Simulation summary

We ran r2SCAN+D4 on SiTe2 (silicon ditelluride) [Ibam, No. 72] and found that its average volume per atom is 35.2 A^3/atom.
We ran PBEsol+SOC on CuMn [P4/mmm, No. 123] and found that its theoretical electronic band gap is 0.00 eV.
We ran hybrid DFT (HSE06) on stannite-type CuInS4Zn2 (+2.4% strain along the [110] axis, no transverse cell relaxation) and found that its lowest zone-center optical phonon frequency (negative if imaginary) is 81.40 cm⁻¹.
We ran DFT (r2SCAN) on AgCaH6Rh [F-43m, No. 216] and found that its lattice parameter a is 7.012 Å, its theoretical density is 4.950 g/cc, its mean distance to the closest neighbouring atom is 1.836 Å, its shortest Rh nearest-neighbour distance is 1.652 Å and its distance from Rh to its farthest first-shell neighbor is 1.652 Å.
We ran DFT-PBEsol on Cu4PbSnTe6 [Cm, No. 8] and found that its bulk elastic modulus is 52 GPa.
When SrPb4SeS4 [Imm2] is calculated with hybrid DFT (HSE06), the average volume per atom is 27.4 A^3/atom.
When TaNbCo2Si2 [P-4m2] is calculated with DFT (LDA), the energy of mixing ΔE_mix (reference states: NbCoSi and TaCoSi, both in space group F-43m) is -0.291 meV per atom.
When AgNiTi [I4mm, No. 107] is calculated with DFT (r2SCAN), the average DOS within approximately ±0.2 eV of the Fermi level is 0.388 states/eV per atom and the Fermi-surface average of vF is 4.100 10⁵ m/s.
When YPt2Ge2 [I4/mmm] is calculated with WC, the average volume per atom is 18.3 A^3/atom.
When AgCdIrH6 [F-43m] is calculated with DFT-PBEsol, the bulk elastic modulus is 84 GPa.
When GeSe3Sn2 [P3m1, No. 156] (+0.8% biaxial strain parallel to (11-20)) is calculated with DFT (LDA), the average volume per atom is 24.5 A^3/atom.
We ran SevenNet-0+D3(BJ) (machine-learned potential) on In7PAs6 [R3m] (-1% uniaxial strain along [11-20]) (remark: without LO-TO splitting) and found that its highest phonon wavenumber at q = 0 (without LO–TO splitting) is 314 cm⁻¹.
We ran DFT (LDA) on In2SSnTe2 [P3m1, No. 156] (in the unit cell of In2GeSTe2) and found that its average DOS within approximately ±0.2 eV of the Fermi level is 0.501 states/eV per atom.
When Ru2O5 [C2/m] is calculated with TM, the average volume per atom is 12.7 A^3/atom.
Experiment gives InSb (F-43m) a thermal conductivity of 18 W/(m K) (1e+17 carriers per cm³, 273 K, n-type). We ran PET-OMAD-S+D3(BJ) (machine-learned potential) on zinc-blende indium monoantimonide [F-43m, No. 216] and found that its κl,avg (300 K) is 13.71 W/(m·K) and its average lattice thermal conductivity of the isotopically pure crystal at room temperature is 13.80 W/(m·K).
We ran DFT (r2SCAN) on CaYSn2 [P4/mmm] and found that its average volume per atom is 27.2 A^3/atom.
When Al6NbNi2W3 [R3m, No. 160] is calculated with PET-OMat-S (machine-learned potential), the average volume per atom is 14.2 A^3/atom.
We ran rev-vdW-DF2 on Pd5Se2Sn [I4/mmm, No. 139] (+3% biaxial strain parallel to (001)) and found that its average DOS within approximately ±0.2 eV of the Fermi level is 0.523 states/eV per atom.
When Al2ScSi [I4/mmm, No. 139] is calculated with DFT-PBEsol, the ρ × λ (directional average) is 13.82 10⁻¹⁶ Ω m², the (ρλ)_ab is 13.84 10⁻¹⁶ Ω m², the ρ0λ along c is 13.77 10⁻¹⁶ Ω m², the Hill-averaged Poisson ratio is 0.196, the longitudinal wave speed cL in a polycrystal is 7.794 km s⁻¹ and the isotropic aggregate VS is 4.792 km s⁻¹.
We ran DFT-PBEsol on Mg2N2Ni [Fmmm, No. 69] (remark: doubtful: it relaxed to a cell whose proportions differ from the given one's by over 8%) and found that its average DOS within approximately ±0.4 eV of the Fermi level is 0.439 states/eV per atom, its G_VRH is 70.96 GPa, its E_VRH is 178.7 GPa, its ω_max(Γ) of the simulation cell is 753.7 cm⁻¹, its maximum site-projected spin moment is 0.801 Bohr magnetons and its Hill-averaged Poisson ratio is 0.259.
When AsCsK2 [Fm-3m, No. 225] is calculated with DFT (r2SCAN), the average volume per atom is 35.4 A^3/atom.
When AgIn2LaZn [I4mm, No. 107] (in the unit cell of MgLaZnIn2) is calculated with DFT (r2SCAN), the mean distance to the closest neighbouring atom is 2.825 Å and the average distance from the Ag site to its first coordination shell is 2.535 Å.
When K2PbSeTe [P2_1/m, No. 11] is calculated with DFT (r2SCAN), the ΔHf is -1.01 eV per atom.
When GaAl3AsP3 [P3m1] is calculated with hybrid DFT (HSE06), the theoretical smallest direct gap is 2.322 eV.
When Ba3Bi2 [P-3m1, No. 164] (in the unit cell of Sr3Bi2) is calculated with HSE12s, the lowest zone-center optical phonon frequency (negative if imaginary) is 54.35 cm⁻¹.
When AlB3N4 [Cm, No. 8] is calculated with PBEsol on HSE06 bands + SOC, the electron mobility μe in the loading direction at room temperature is 64.58 cm²/Vs.
When AuGaY [P6_3/mmc, No. 194] is calculated with MACE-MPA-0 (machine-learned potential), the G_VRH is 41.95 GPa, the E_VRH is 107.6 GPa, the Hill-averaged Poisson ratio is 0.283, the longitudinal wave speed cL in a polycrystal is 3.860 km s⁻¹, the isotropic aggregate VS is 2.125 km s⁻¹ and the Debye temperature ΘD from the average sound velocity is 254.8 K.
When CdCsLiSe2 [I-4m2, No. 119] is calculated with MACE-MPA-0+D3(BJ) (machine-learned potential), the ΔHf is -1.09 eV per atom.
We ran PET-OMat-S (machine-learned potential) on CuHfSn [F-43m, No. 216] and found that its lowest zone-center optical phonon frequency (negative if imaginary) is 148.4 cm⁻¹.
We ran DFT (r2SCAN) on Ag2LiS4Sb [I-4, No. 82] (uniaxial strain ε = -0.5% along [110]) and found that its lowest zone-center optical phonon frequency (negative if imaginary) is 27.65 cm⁻¹.
When TaNbWCu [P4mm] is calculated with LDA+SOC, the average DOS within approximately ±0.2 eV of the Fermi level is 0.860 states/eV per atom and the Fermi-surface average of vF is 3.146 10⁵ m/s.
We ran DFT-PBEsol on CaTi2Cu3 [P4/mmm] (on the lattice of CaTi2Ir3) and found that its total magnetic moment per atom is 0.18 Bohr magnetons per atom.